According to PBE0-D3(BJ)/SMD//B3LYP-D4, the aqueous cleavage of the Ge-Ge bond of GeH2(GeH3)-GeH3 (a cluster model of germanium) by water (helped by F⁻) (3 further explicit waters, etchant at 1 mol/L, direct path with no adduct) (remark: this method missed its lab check) has a Gibbs energy of the reactant complex relative to the separated reactants (25 °C) of 25.2 kJ/mol, a Gibbs energy of the intermediate relative to the separated reactants (with the bond broken and a new group on the center, 25 °C) of 141.7 kJ/mol, a Gibbs energy of the second transition state relative to the separated reactants (2 H transfers, 25 °C) of 149.2 kJ/mol and a Gibbs energy of the product complex relative to the separated reactants (25 °C) of 59.7 kJ/mol.

According to r2SCAN, Cl interstitial in amorphous InGaZnO4 (at a site where it rests at charge -1 as a chloride ion, with Cl bonded to Zn at 2.35 Å, Ga at 2.58 Å, In at 2.93 Å, In at 2.98 Å, Fermi level at the conduction band minimum, against ½Cl2) (remark: a learned potential made the glass; not checked against measurements; one site in one model) has a formation energy (charge -1) of -0.39 eV.

According to r²SCAN-D4//ωB97X-D3(BJ), an intermediate of the gas-phase silylation Ir(acac)(CO)2 + SiH2Cl2 → Ir(SiHCl2)(CO)2 + Hacac (singlet, whose only reacting bonds are the old Ir-O and the new Ir-Si; Hacac: acetylacetone (enol), acac: acetylacetonate) (remark: not checked against measurements) has an enthalpy at 298 K relative to the separated reactants of -50.4 kJ/mol.

At the one-shot HSE06 on r²SCAN+rVV10 orbitals and geometries level, a free-standing (110) film of 8 cation layers cut from monoclinic (P21/c) ZrO2 (at +3% biaxial strain, bare) (remark: not checked against measurements; the k-mesh can miss a band edge) shows an electron affinity (from the bulk band edge, mean of both faces) of 1.45 eV.

According to rev-vdW-DF2 on r²SCAN+rVV10 geometries, one tungsten atom on an unsupported, defect-free monolayer of 1H-MoS2 (remark: not checked against measurements; assumes that the spin changes freely; a lower state that displaces an atom of the sheet isn't counted) has a barrier to pass through the sheet from its deepest site of 2.98 eV.

At the PBEsol level, nitrogen atoms inserted at random interstitial positions in Cu [Fm-3m, No. 225] (12.0 defects per 100 lattice sites) shows a density of 8.72 g/cm³ and a volume change from the perfect crystal with as many sites (uncertain by 0.5 points or more) of 9.8 %.

At the B2GP-PLYP-D3(BJ)//ωB97X-D3(BJ) level, the gas-phase ion-pair formation e⁻ + Hmmp → CH3OCH2C(CH3)2⁺ + OH⁻ + e⁻ (parent molecule: 1-methoxy-2-methyl-2-propanol) (remark: not checked against measurements) shows a thermochemical threshold energy at 0 K of 8.92 eV.

At the transition-state theory on rev-vdW-DF2//r²SCAN+rVV10 level, the reaction O-H* + HfCpCl3 → O-Hf(C5H5)Cl2* + HCl (HfCpCl3 = trichloro(cyclopentadienyl)hafnium) on OH-terminated amorphous Ta2O5 (4.7 OH nm⁻²) (in-plane cell area 1.27 nm², pressure of the gas 10 Pa) (remark: this method missed its lab check on sticking probabilities; includes a surface proton's move; one patch of a glass that a learned potential made; other bonds change too; the slab has a lower form; with estimated vibrations) shows a log10 of the net rate per site in s⁻¹, ignoring competing reactions (150 °C) of 3.2, a log10 of the net rate per site in s⁻¹, ignoring competing reactions (250 °C) of 4.0, a log10 of the net rate per site in s⁻¹, ignoring competing reactions (350 °C) of 4.0 and a log10 of the net rate per site in s⁻¹, ignoring competing reactions (450 °C) of 3.8.

At the ωB97M-V/SMD//B3LYP-D4 level, the aqueous oxidation of the Ge-Ge bond of GeH(GeH3)(OH)-GeH3 (a cluster model of germanium) by peracetic acid (3 further explicit waters, etchant at 1 mol/L, multistep oxidation) (remark: this method missed its lab check; in ωB97M-V/SMD it lies below a neighboring minimum, so is no barrier from that side) shows a Gibbs energy of the second transition state relative to the separated reactants (2 H transfers, 25 °C) of 78.0 kJ/mol.

According to HSE06 on r²SCAN geometries, a Ga atom (neighbours O at 1.83, 1.90, 2.00 and 2.03 Å; nearest metal Ga at 2.74 Å; 1.71 Å from the defect) at an O vacancy (charge +1; the missing O was bonded to 3 Ga; nearest metals Ga at 1.7 Å, Ga at 1.7 Å, Ga at 1.8 Å, Ga at 3.7 Å and Ga at 3.7 Å) in amorphous Ga2O3 (remark: a learned potential made the glass; this form is never the stable one in HSE06) has a net s spin on the atom (in its PAW sphere) of 0.059 electrons, a net p spin on the atom (in its PAW sphere) of 0.053 electrons and a net d spin on the atom (in its PAW sphere) of 0.016 electrons.

According to ωB97X-D3(BJ), the protonolysis reaction TaI5(g) + N2H4(g) → Ta(NH2NH)I4(g) + HI(g) has a transition-state entropy at 298 K and 1 bar (relative to the separated reactants, singlet path, step 1 of 2) of -197.2 J/(mol K) and a zero-point contribution to the transition-state enthalpy (relative to the separated reactants, singlet path, step 1 of 2) of 8.0 kJ/mol.

According to r²SCAN+rVV10, wurtzite Al0.83Sc0.17N with Gd on 4.17% of the cation sites (stress-free, one quasi-random Al38Sc8Gd2N48 cell) has a mean Born effective charge of Al (perpendicular to c) of 2.59 e, a mean Born effective charge of Al (along c) of 2.71 e, a mean Born effective charge of Gd (perpendicular to c) of 3.13 e, a mean Born effective charge of Gd (along c) of 3.33 e, a mean Born effective charge of Sc (perpendicular to c) of 3.03 e and a mean Born effective charge of Sc (along c) of 3.23 e.